ZnP2O6 (Cc) was studied in HSEsol, where its calculated band gap equals 6.8 eV.

the Hf-Nb compound HfNb (R-3m, no. 166) (on the lattice of TiNb) was studied in DFT (LDA), where its calculated band gap equals 0.0 eV. As measured, unstrained HfNb (phase not stated) has a band gap of 0 eV (a metal, no gap).

Within HSE06@PBE, SnGeSi4N8 (Pm, no. 6) is found to have a calculated band gap of 4.0 eV.

YGaN2 (R-3m) was studied in PBE0@PBE, where its calculated band gap equals 3.4 eV.